Computed values

According to r2SCAN meta-GGA, iridium tetrafluoride (IrF₄) (Fdd2, no. 43) has a shear modulus G of 18.6 GPa, a tensile modulus of 48.6 GPa, a Poisson's ratio (μ) of 0.31, a ρ of 6.96 g/cm3, a K of 33.4 GPa and a universal anisotropic index of 2.3.
According to r2SCAN meta-GGA, Pt₃Bi₂S₂ (I2₁3, no. 199) has a shear modulus G of 12.1 GPa, a tensile modulus of 34.5 GPa, a Poisson's ratio (μ) of 0.43, a ρ of 11.6 g/cm3, a K of 81.5 GPa and a universal anisotropic index of 1.3.
According to r2SCAN meta-GGA, Ba₂NiRuGa₆ (R3̄m, no. 166) has a shear modulus G of 39.1 GPa, a tensile modulus of 100 GPa, a Poisson's ratio (μ) of 0.28, a ρ of 6.60 g/cm3, a K of 75.8 GPa and a universal anisotropic index of 1.3.
At the r2SCAN meta-GGA level, Ca₂Ir₂Ga (Immm, no. 71) shows a shear modulus G of 43.1 GPa, a tensile modulus of 113 GPa, a Poisson's ratio (μ) of 0.31, a ρ of 8.70 g/cm3, a K of 96.0 GPa and a universal anisotropic index of 0.74.
At the r2SCAN meta-GGA level, Na₆PbO₅ (I4mm, no. 107) shows a shear modulus G of 36.4 GPa, a tensile modulus of 92.7 GPa, a Poisson's ratio (μ) of 0.27, a ρ of 4.30 g/cm3, a K of 67.5 GPa and a universal anisotropic index of 0.13.
According to r2SCAN meta-GGA, Nowotny–Juza LiMgAs has a shear modulus G of 40.9 GPa, a tensile modulus of 96.7 GPa, a Poisson's ratio (μ) of 0.18, a ρ of 3.01 g/cm3, a K of 50.6 GPa and a universal anisotropic index of 0.00.
At the r2SCAN meta-GGA level, Zr₃MnPd₁₂ (P4/mmm, no. 123) shows a shear modulus G of 82.0 GPa, a tensile modulus of 213 GPa, a Poisson's ratio (μ) of 0.30, a ρ of 10.6 g/cm3, a K of 177 GPa and a universal anisotropic index of 0.32.
At the r2SCAN meta-GGA level, Co₄NiPt₅ (P4/mmm, no. 123) shows a shear modulus G of 97.5 GPa, a tensile modulus of 256 GPa, a Poisson's ratio (μ) of 0.31, a ρ of 15.9 g/cm3, a K of 227 GPa and a universal anisotropic index of 1.4.